According to LDA, rhombohedral C3H12GaN (R3m) (at 8 GPa) has a theoretical minimum direct band gap of 5.266 eV.

According to HSE06, NaCdF3 (R3c) (-1% uniaxial strain along [11-20]) has a theoretical E_g of 5.53 eV.

At the HLE17 level, trigonal K2PuCl6 (P-3m1) (remark: doubtful) shows a hole conductivity effective mass (directional harmonic mean) of 2.952 m_0.

According to PET-OMat-S (machine-learned potential), tetragonal NaInS2 (I-42d) has a modulus of rigidity (Hill average) of 9.85 GPa, an E_VRH of 26.73 GPa, an elastic modulus C11 of 49.67 GPa, an elastic modulus C12 of 25.76 GPa, an elastic modulus C13 of 28.45 GPa and an elastic modulus C33 of 29.39 GPa.

At the LDA (VWN) level, tetragonal CrAu2 (I4/mmm) (uniaxially strained by -1.2% along [001]) shows an average DOS within approximately ±0.4 eV of the Fermi level of 0.728 states/eV per atom and a maximum local spin moment of 3.261 μB.

According to SevenNet-l3i5 (machine-learned potential), Pt3Ag5 (Cmmm) has a heat of formation of 0.02 eV per atom.

At the LDA level, Y2Fe2CGe2 (C2/m) (remark: doubtful: it includes the strain energy of another functional's geometry) shows a heat of formation of -0.75 eV per atom.

At the PBEsol level, Fe7Ga3 (C2/m) (remark: without LO-TO splitting) shows an ω_max(Γ) of 295 cm-1.

According to LAK, tetragonal CdInGaGeN4 (I-4) (uniaxial strain ∥ [100]: -3%, transverse dimensions constant) has a theoretical minimum direct band gap of 1.494 eV.

At the PBEsol level, tetragonal Mn8Co10NiPd (I4/mmm) (under biaxial strain of +2.4% in the (001) plane) shows a total magnetic moment per atom of 1.73 Bohr magnetons per atom.

According to rVV10, monoclinic C8H4N2S2 (P21/c) (at 1.5 GPa) (remark: doubtful) has a CBM effective mass of 4.00 m_0.

According to PET-MAD-S 1.6+D3(BJ) (machine-learned potential), monoclinic PbH4 (C2/c) has a cell volume per atom of 16.5 Å3/atom.

At the r2SCAN level, monoclinic Sc6TeSe4 (C2/m) shows a cell volume per atom of 22.1 Å3/atom.

According to PBEsol, tetragonal RhPt8 (I4/mmm) (uniaxially strained by -1.5% along [001]) has a cell volume per atom of 14.8 Å3/atom.

According to HSE06, Ag2Al2STe3 (P1) (P1 order with 42% unlike pairs) has a theoretical E_g of 1.88 eV.

At the rSCAN level, cubic Rh2AuGe (Fm-3m) shows a cell volume per atom of 14.9 Å3/atom.

According to SevenNet-l3i5 (machine-learned potential), tetragonal Ni2Al (I4/mmm) has an elastic modulus C44 of 106.8 GPa and a Poisson's ratio (Voigt–Reuss–Hill average) of 0.368.

At the LAK level, hexagonal K2Pd (P6/mmm) shows a cell volume per atom of 31.2 Å3/atom.

According to r²SCAN+D3(BJ), trigonal HfPt2S2Se4 (P3m1) (at 1.5 GPa) has a cell volume per atom of 20.9 Å3/atom.

At the PBEsol level, half-Heusler ZrNiSn (F-43m) shows a bulk modulus B of 135 GPa.

According to HSE06, monoclinic GeH2F2 (C2/m) has a theoretical E_g of 3.79 eV.

According to PBEsol, tetragonal MnRu2In3 (P4/mmm) (fixed MnCo2In3 cell) has an average nearest-neighbor distance ⟨d_NN⟩ of 2.699 Å and a mean distance between the ruthenium site and the 14 closest atoms of 2.886 Å.

At the vdW-DF2 level, LaFAt2 (R3m) shows an elastic modulus C13 of 7.04 GPa, an elastic modulus C33 of 23.18 GPa, an elastic modulus C44 of 3.98 GPa and a Poisson's ratio (Voigt–Reuss–Hill average) of 0.311.

According to vdW-DF-C09, tetragonal Sr2Pt3LiBi4 (P-4m2) (remark: doubtful: it includes the strain energy of another functional's geometry) has a heat of formation of -0.55 eV per atom.